Calculated properties

DFT-HSE06 run on N on O's site with added H near the interface of amorphous HfO2 on amorphous In2O3, 5.5 Å into the amorphous In2O3 from interface 1 (remark: one site in one model; the passivant doesn't stay bonded at the defect; this method missed its lab check) finished: isotropic N-14 hyperfine coupling of the atom with the most spin (charge state +1) = 28.2 MHz